SiOH* → OH* + Si* on Mo(111) by RPBE//rev-vdW-DF2 (remark: not checked against measurements) => ΔrE for separately adsorbed species -0.46 eV